Formula & Space group & System & Functional & Remark & Result \\
\hline
zinc oxide & - & point defect Pt$_\text{Zn}$ & HSE06 & - & nearest-neighbour Pt–O distance, charge state +2 1.99 Å; Pt off-site displacement, q = +2 0.29 Å; nearest-neighbour Pt–O distance, charge state +1 2.02 Å; Pt off-site displacement, q = +1 0.43 Å; nearest-neighbour Pt–O distance, charge state 0 2.04 Å; Pt off-site displacement, q = 0 0.47 Å \\
B-tantalum pentoxide & C2/c & point defect Pt$_\text{Ta}$ & r²SCAN & - & nearest-neighbour Pt–O distance, charge state -3 1.98 Å; Pt off-site displacement, q = -3 0.26 Å \\
rutile titanium dioxide & - & point defect Pt$_\text{Ti}$ & HSE06 & - & nearest-neighbour Pt–O distance, charge state +2 1.93 Å; Pt off-site displacement, q = +2 0.00 Å; nearest-neighbour Pt–O distance, charge state +1 1.92 Å; Pt off-site displacement, q = +1 0.00 Å; nearest-neighbour Pt–O distance, charge state 0 1.98 Å; Pt off-site displacement, q = 0 0.01 Å \\
alpha-gallium oxide & - & point defect Pt$_\text{Ga}$ & DD-RSH-CAM & this charge state isn't settled & nearest-neighbour Pt–O distance, charge state +3 1.92 Å; Pt off-site displacement, q = +3 0.21 Å; nearest-neighbour Pt–O distance, charge state +2 1.91 Å; Pt off-site displacement, q = +2 0.18 Å; nearest-neighbour Pt–O distance, charge state +1 1.99 Å; Pt off-site displacement, q = +1 0.15 Å \\
polar orthorhombic zirconia & - & point defect Pt$_\text{i}$ & r²SCAN & this charge state isn't settled & nearest-neighbour Pt–O distance, charge state +5 1.97 Å; nearest-neighbour Pt–O distance, charge state +4 1.98 Å; nearest-neighbour Pt–O distance, charge state 0 1.95 Å; nearest-neighbour Pt–Zr distance, charge state -4 2.41 Å \\
disilicon dinitride oxide & Cmc2$_1$ & point defect Pt$_\text{Si}$ & r²SCAN & - & nearest-neighbour Pt–O distance, charge state +2 1.85 Å; Pt off-site displacement, q = +2 0.22 Å; nearest-neighbour Pt–O distance, charge state +1 1.91 Å; Pt off-site displacement, q = +1 0.29 Å; nearest-neighbour Pt–N distance, charge state 0 1.98 Å; Pt off-site displacement, q = 0 0.38 Å \\
α-alumina & - & point defect Pt$_\text{i}$ & HSE06 & this charge state isn't settled & nearest-neighbour Pt–O distance, charge state +4 1.96 Å; nearest-neighbour Pt–O distance, charge state +3 1.99 Å; nearest-neighbour Pt–O distance, charge state +2 1.99 Å; nearest-neighbour Pt–O distance, charge state +1 2.02 Å; nearest-neighbour Pt–O distance, charge state 0 1.95 Å; nearest-neighbour Pt–Al distance, charge state -2 2.23 Å \\
indium gallium zinc oxide & R3m & point defect Pt$_\text{Ga}$ & HSE06 & - & nearest-neighbour Pt–O distance, charge state -1 2.00 Å; Pt off-site displacement, q = -1 0.49 Å \\
magnesium oxide & - & point defect Pt$_\text{Mg}$ & r²SCAN & - & nearest-neighbour Pt–O distance, charge state +2 2.04 Å; Pt off-site displacement, q = +2 0.02 Å; nearest-neighbour Pt–O distance, charge state -1 2.25 Å; Pt off-site displacement, q = -1 0.00 Å; nearest-neighbour Pt–O distance, charge state -2 2.03 Å; Pt off-site displacement, q = -2 0.87 Å \\
alpha-quartz SiO2 & P3221 & Pt on Si's site & DD-RSH-CAM & - & nearest-neighbour Pt–O distance, charge state +2 1.74 Å; Pt off-site displacement, q = +2 0.22 Å; nearest-neighbour Pt–O distance, charge state +1 1.80 Å; Pt off-site displacement, q = +1 0.17 Å; nearest-neighbour Pt–O distance, charge state 0 1.88 Å; Pt off-site displacement, q = 0 0.01 Å \\
hexagonal La2O3 & P-3m1 & interstitial Pt & HSE06 & - & nearest-neighbour Pt–O distance, charge state +4 2.06 Å; nearest-neighbour Pt–O distance, charge state +2 2.00 Å; nearest-neighbour Pt–O distance, charge state 0 2.03 Å \\